Formula	Space group	Case	Theory	Remark	(3+/2+) triple donor level above the valence band [eV]	(3+/2+) triple donor level below the conduction band [eV]
zinc-blende gallium monoarsenide	F-43m, #216	complex of a nitrogen substitutional on arsenic and a vacancy on the arsenic sublattice, spin magnetic moments of 0 and 1 μB in charge states +3 and +2, respectively	HSE06	one charge is never the lowest (negative U)	0.27	1.08